First-principles data

r2SCAN gives Bi at the Al position in 2H-AlN (charge-neutral) a Bi displacement from the ideal lattice site of 0.06 Å.